First-principles data

Within DFT (PBEsol), HfWSi2O8 (Imm2, No. 44) (under biaxial strain of +2% in the (001) plane) is found to have an E_strained − E_unstrained of 9.886 meV atom⁻¹ and a direction-averaged in-plane stress σip (positive for tension) of 8.175 GPa.
Within DFT-LDA, SiGe (Pmm2) (+3% biaxial strain in the (001) plane) (remark: doubtful) is found to have an E_strained − E_unstrained of 16.82 meV atom⁻¹.
Within r2SCAN meta-GGA, WHfO4 (P21, No. 4) (+1.2% uniaxial deformation along [100]) is found to have an E_strained − E_unstrained of 1.183 meV atom⁻¹ and a σ_uniaxial (tensile > 0) of 3.213 GPa.
Within EAM (force field), Ni2PtFe (Pmma, No. 51) (biaxially strained by +3% in the (100) plane, cell otherwise fixed) is found to have an E_strained − E_unstrained of 23.94 meV atom⁻¹ and a direction-averaged in-plane stress σip (positive for tension) of 10.10 GPa.
cotunnite (PbCl2) (under biaxial strain of +1.5% in the (001) plane) was studied in r2SCAN meta-GGA, where its E_strained − E_unstrained equals 1.607 meV atom⁻¹ and its direction-averaged in-plane stress σip (positive for tension) equals 0.749 GPa.
CrCoO4 (Pnma, No. 62) (+4.5% shear, axes [001] and [100]) was studied in PET-OMat-S (machine-learned potential), where its E_strained − E_unstrained equals 2.319 meV atom⁻¹ and its tangential stress equals 1.266 GPa.
Ge2SiN4 (I-42d, No. 122) (under biaxial strain of -1% in the (001) plane) was studied in DFT (PBE), where its E_strained − E_unstrained equals 1.996 meV atom⁻¹ and its direction-averaged in-plane stress σip (positive for tension) equals -2.758 GPa.
Within DFT (PBE), a 2D form of MoWS4 (biaxially strained in plane by +2%) is found to have an E_strained − E_unstrained of 11.46 meV atom⁻¹ and an average in-plane stress (tensile positive) of 3.139 N/m.
NaH2AlCO5 (Imma, No. 74) (+2% uniaxial deformation along [001]) was studied in PET-OMat-S (machine-learned potential), where its E_strained − E_unstrained equals 0.729 meV atom⁻¹ and its σ_uniaxial (tensile > 0) equals 1.190 GPa.
Within DFT (PBEsol), Sc2TaNbO8 (P2) (-2.25% uniaxial strain along [001], other dimensions held) is found to have an E_strained − E_unstrained of 6.122 meV atom⁻¹ and a σ_uniaxial (tensile > 0) of -6.980 GPa.
Within CHGNet 0.3.0+D3(BJ) (machine-learned potential), Mn2RbKF6 (Fm-3m, No. 225) (biaxially strained by +2.25% in the (001) plane, cell otherwise fixed) is found to have an E_strained − E_unstrained of 6.442 meV atom⁻¹ and a direction-averaged in-plane stress σip (positive for tension) of 2.814 GPa.
Within PET-OMAD-S (machine-learned potential), TaVO5 (P21/m) (+2% biaxial strain in the (100) plane, other dimensions held) is found to have an E_strained − E_unstrained of 14.23 meV atom⁻¹ and a direction-averaged in-plane stress σip (positive for tension) of 8.537 GPa.
Within PET-OMat-S (machine-learned potential), AlGaCu2O4 (C2/m, No. 12) (under biaxial strain of -1.5% in the (001) plane) is found to have an E_strained − E_unstrained of 5.856 meV atom⁻¹ and a direction-averaged in-plane stress σip (positive for tension) of -5.709 GPa.
Within r²SCAN+D3(BJ), TiSi2O6 (C2) (+1.5% biaxial strain in the (001) plane) is found to have an E_strained − E_unstrained of 1.255 meV atom⁻¹ and a direction-averaged in-plane stress σip (positive for tension) of 0.978 GPa.
Within EAM (force field), Ni3Pd2Co (Amm2, No. 38) (under biaxial strain of -1.2% in the (001) plane) is found to have an E_strained − E_unstrained of 1.562 meV atom⁻¹ and a direction-averaged in-plane stress σip (positive for tension) of -1.746 GPa.
Within DFT (PBE), Fe3MoLi4P4 (Amm2, No. 38) (biaxially strained by -3% in the (100) plane, cell otherwise fixed) (remark: doubtful) is found to have an E_strained − E_unstrained of 15.54 meV atom⁻¹.
HfSiO4 (I-4m2) (-0.75% biaxial strain in the (001) plane) was studied in SevenNet-l3i5 (machine-learned potential), where its E_strained − E_unstrained equals 1.165 meV atom⁻¹ and its direction-averaged in-plane stress σip (positive for tension) equals -2.168 GPa.
Ga4Na (I4/mmm, No. 139) (under uniaxial strain of +1% in the [001] direction, other dimensions fixed) was studied in PET-OMat-S (machine-learned potential), where its E_strained − E_unstrained equals 0.583 meV atom⁻¹ and its σ_uniaxial (tensile > 0) equals 0.902 GPa.
Within MACE-MPA-0 (machine-learned potential), SnGe (Imm2) (+2% uniaxial strain along [010]) is found to have an E_strained − E_unstrained of 1.542 meV atom⁻¹ and a σ_uniaxial (tensile > 0) of 0.831 GPa.
Hf2TiS6 (P-3m1) (+1.6% biaxial strain in the (0001) plane) was studied in PBE+D3(BJ), where its E_strained − E_unstrained equals 5.081 meV atom⁻¹ and its direction-averaged in-plane stress σip (positive for tension) equals 2.573 GPa.
Ni2RuSi6 (P-3m1, No. 164) (biaxially strained by +2.4% in the (0001) plane, cell otherwise fixed) was studied in DFT (PBEsol) (remark: doubtful), where its E_strained − E_unstrained equals 16.57 meV atom⁻¹.
C40 VSi2 (P6222) (+3% biaxial strain in the (0001) plane, other dimensions held) was studied in PET-OMAD-S (machine-learned potential), where its E_strained − E_unstrained equals 26.53 meV atom⁻¹ and its direction-averaged in-plane stress σip (positive for tension) equals 10.58 GPa.
Within PET-OMAD-S (machine-learned potential), GaAl2YN4 (Cmmm, No. 65) (biaxially strained by +4.5% in the (010) plane, cell otherwise fixed) is found to have an E_strained − E_unstrained of 47.36 meV atom⁻¹ and a direction-averaged in-plane stress σip (positive for tension) of 14.57 GPa.
Within MACE-MPA-0 (machine-learned potential), MnFePtNi (P4mm) (-1.5% biaxial strain in the (100) plane) is found to have an E_strained − E_unstrained of 6.331 meV atom⁻¹ and a direction-averaged in-plane stress σip (positive for tension) of -5.050 GPa.